{"formula": "Ni3Cu", "sg": "I4/mmm", "case": "interstitial O", "xc": "r2SCAN", "binding energy of one added O atom [eV]": -0.15, "volume that one added O atom takes up [Å³]": 10.5, "change of the cell's net moment with one O atom added [μB]": 0.71}
{"formula": "Nb2Sb4O15", "sg": "No. 4", "xc": "r2SCAN", "volume [Å³/atom]": 14.7}
{"formula": "HfTbON", "sg": "No. 160", "case": "(0001) facet", "xc": "r2SCAN", "remark": "on the Tb side of (0001), with the saddle 0.94 eV below the gas", "barrier to splitting gaseous N2 in r2SCAN [eV]": 0.00}
{"formula": "Sr2BN2F", "sg": "No. 62", "xc": "r2SCAN+U ΔSCF, scaled to measurement", "estimated energy of Ce³⁺'s lowest 4f-5d absorption [eV]": 2.82}